{"formula": "the gas-phase protolysis InCl3 + PH3 → In(PH2)Cl2 + HCl", "xc": "transition-state theory with Eckart tunneling on CCSD(T)//ωB97X-D3(BJ)", "remark": "the same calculation in ωB97M-V missed its lab check on rates; its basis overbinds saddles with such heavy atoms, so the barrier is probably too low", "log10(k_∞/cm³ molecule⁻¹ s⁻¹) at 100 °C": -21.6, "log10(k_∞/cm³ molecule⁻¹ s⁻¹) at 200 °C": -19.8, "log10(k_∞/cm³ molecule⁻¹ s⁻¹) at 300 °C": -18.6, "log10(k_∞/cm³ molecule⁻¹ s⁻¹) at 400 °C": -17.7}
{"formula": "reaction Cu(hfac)(vtms)* → Cu(CF3C(O)CC(CF3)O)(vtms)* + H* on Al-terminated θ-CuAl2(001) precovered with 13.7 H per nm²", "case": "1.83 nm² cell, hfac: hexafluoroacetylacetonate, vtms: vinyltrimethylsilane, SiC5H12", "xc": "rev-vdW-DF2", "remark": "this method missed its lab check on clean surfaces' barriers; the barrier may be far too high, as the path may not begin at the reactant's lowest pose; the surface itself rearranges; the layer rearranges into a higher form than its reference, and a lower one may exist; may include a further rebuilding of the surface", "transition-state energy referenced to the vapor-phase reactant [eV]": 0.46}
{"formula": "HF-mediated Si–N bond cleavage in the Si(OH)₃-NHSiH₃ cluster model of SiN_x in water", "case": "1 extra explicit H2O, etchant concentration 1 mol/L, stepwise via adduct", "xc": "r²SCAN-D4/SMD//B3LYP-D4", "remark": "this method missed its lab check; ωB97M-V's Si-N barriers are far below those from measured etch rates", "overall free-energy barrier ΔG‡ (25 °C, largest climb from the reactants or any earlier minimum) [kJ/mol]": 55.7, "log10 k (Eyring, per bond, k in s⁻¹, 25 °C, 1 M etchant)": 3.0}
{"formula": "dissociation of adsorbed H₂O into adsorbed OH and H on the Ir(211) surface precovered with 1.6 MeCp ligands per nm²", "case": "A = 1.82 nm²", "xc": "optB88-vdW//rev-vdW-DF2", "remark": "not checked against measurements", "ΔE_rxn (species adsorbed separately) [eV]": -0.73}
{"formula": "wurtzite gallium mononitride", "case": "In-Mn pair (InGa–MnGa), charge -1, spin 5/2, about Cs symmetry, nucleus: Mn with 4 N at 2.06 to 2.07 Å, part of the defect and with the most spin", "xc": "PBEsol on HSE06 geometries", "remark": "transition-metal guests' couplings missed their lab check; the orbital term is left out, and may be large", "A_iso(⁵⁵Mn) [MHz]": -85.0, "uniaxial hyperfine parameter b of manganese-55 (defined by A∥ = a + 2b) [MHz]": 0.40}
{"formula": "anatase titanium(IV) oxide", "sg": "I4₁/amd", "case": "Ti-site vanadium, charge -1, spin 1, about C2v symmetry, nucleus: O with 1 V at 1.93 Å and 2 Ti at 1.94 to 1.95 Å, 1.93 Å from the atom with the most spin", "xc": "HSE", "local p-channel spin population (PAW-sphere projection) [electrons]": -0.017}
{"formula": "hydroxylated hexagonal La₂O₃(0001) at a coverage of 10.0 OH per nm²", "case": "reaction O-H* + O-AlMe2* → (O)2AlMe* + CH4 (later ligand exchange; following O-H* + AlMe3 → O-AlMe2* + CH4; the grafted Al is bonded to one O and one OH of the surface), surface supercell of 1.20 nm²", "xc": "HSE06-D3(BJ)//r²SCAN+rVV10", "remark": "not checked against measurements; may be largely strain; other bonds change too", "overall reaction energy, products separated [eV]": 0.18, "reaction energy, final state = products on the surface before desorption [eV]": -0.08, "desorption energy of the gaseous product [eV]": 0.26}
{"formula": "tungstic oxide", "sg": "P2₁/c", "case": "O-site Br (BrO), occupying 4e with 2 W neighbours at an average 1.97 Å", "xc": "HSE", "remark": "a lower state may be missing; an unsure finite-size correction; the carriers may be the host's own; a charge may not be stable; this method missed its lab check on levels", "ZPL position for electron capture by a center of charge +6 [eV]": 2.63, "Franck–Condon relaxation energy on electron trapping by the +6 charge state [eV]": 0.77, "peak photon energy emitted if electron capture by the +6 charge state is radiative [eV]": 1.85, "emission FWHM at 300 K for electron capture in charge state +6 [eV]": 0.55}
{"formula": "m-hafnium dioxide", "case": "Ba-W pair (BaHf–WHf), charge -1, spin 1/2, about C1 symmetry, nucleus: W with 6 O at 1.76 to 2.11 Å, part of the defect and with the most spin", "xc": "PBEsol on HSE06 geometries", "remark": "transition-metal guests' couplings missed their lab check; the orbital term is left out, and may be large; the isotropic part lacks core polarization", "b(¹⁸³W) (hyperfine tensor with A∥ = a + 2b) [MHz]": -36.7}
{"formula": "aqueous reaction Si(NHSiH₃)(NH₂)₂-NH₂ + H₂PO₄⁻ (Si–N scission, SiN_x cluster model)", "case": "3 additional explicit water molecules, 1 M etchant, associative mechanism", "xc": "ωB97M-V/SMD//B3LYP-D4", "remark": "this method missed its lab check", "G(reactant complex) − G(separated reactants) at 25 °C [kJ/mol]": 13.7, "ΔG of TS1 for Si-O bond formation at 25 °C with respect to the separate reactants [kJ/mol]": 29.0, "ΔG(INT) vs. separated reactants (adduct, 25 °C) [kJ/mol]": -20.9, "G(TS2) − G(separated reactants) for the Si–N bond-breaking step at 25 °C [kJ/mol]": -14.6, "Gibbs free energy of the product complex relative to the separated reactants at 25 °C [kJ/mol]": -53.9}
{"formula": "boron-doped amorphous silica (4 B per 15 Si, Si₃₀B₈O₇₂ supercell)", "case": "reaction Si-O + H2 → Si-H + H-O of one molecule with one Si-O bond, attack at Si in 4-fold O coordination, leaving O attached to 1 B and 1 Si with a bond angle of 136°, at one 1.62 Å bond selected for a low-energy TS", "xc": "PBE0-D3(BJ) on r²SCAN+rVV10 geometries", "remark": "not checked against measurements; the glass is a bond-switching model", "energy of the unreacted molecule adjacent to the bond vs. the isolated molecule and guest-free glass [eV]": -0.14}
{"formula": "a-InGaZnO (In:Ga:Zn = 3:1:1)", "case": "O atom (bonded to 3 In and 1 Ga; to 3 In without the defect; 2.66 Å from the defect) at an O vacancy holding two H (charge +2; as one H on metal and a hydroxyl; the missing O was bonded to 2 In and 1 Ga; nearest metals Ga at 1.7 Å, In at 2.3 Å, In at 2.9 Å, In at 3.3 Å and Zn at 3.4 Å)", "xc": "LAK on r²SCAN geometries", "remark": "such values missed their lab check; a learned potential made the glass; includes a lasting rearrangement of the glass", "NQCC C_Q for ¹⁷O [MHz]": 1.80}